Calculations on TlLa(CO3)2 [C2/c] with r2SCAN yield a distance to the next valence band of 0.06 eV.
Calculations on (O2)PbF5 [P-1] with r2SCAN+rVV10 yield a hole mass (at 7° from [10−1]) of 9.2 m_e, a hole mass (at 21° from [101]) of 15 m_e and a hole mass (at 9° from the normal to the ac plane) of 38 m_e.
With r2SCAN, we obtain for Y3Ga7Al2 [Cmmm] a shear modulus of 45.5 GPa, a Young's modulus of 114 GPa, a Poisson ratio of 0.25, a density of 5.71 g/cm³, a hydrostatic bulk modulus of 76.4 GPa and a universal anisotropy index of 0.14.
Calculations on Ir<sub>2</sub>Sr<sub>2</sub>Ge [No. 15] with r2SCAN yield a colour CIELAB (L*) of 73, a colour CIELAB (a*) of -2, a colour CIELAB (b*) of 1 and a colour CIELAB (C*) of 2.
With r2SCAN+rVV10 shifted to the HSE06 gap, we obtain for La<sub>5</sub>NaSe<sub>8</sub> [No. 82] a refractive index at long wavelengths of 2.76, an electronic permittivity of 7.62, a refractive index at 589 nm of 3.04, a birefringence at long wavelengths of 0.023, a birefringence at 589 nm of 0.020 and an onset of direct absorption at 1 per μm of 2.62 eV.
With r2SCAN, we obtain for In<sub>2</sub>Sr<sub>2</sub>Ge<sub>3</sub> [No. 12] an elastic constant (C44) of 32.4 GPa, an elastic constant (C55) of 29.4 GPa, an elastic constant (C66) of 21.4 GPa, an elastic constant (C15) of -7.3 GPa, an elastic constant (C25) of 4.4 GPa and an elastic constant (C35) of -5.5 GPa.
With r2SCAN, we obtain for Ga<sub>2</sub>RhNiSr [No. 119] an energy of formation of -0.57 eV per atom.
Calculations on SnGa<sub>4</sub>Zn<sub>3</sub>Ca<sub>2</sub> [No. 115] with r2SCAN yield a nearest neighbours (Zn–Ga) of 2.44 Å, a nearest neighbours (Ga–Sn) of 2.71 Å and a nearest neighbours (Ca–Zn) of 3.20 Å.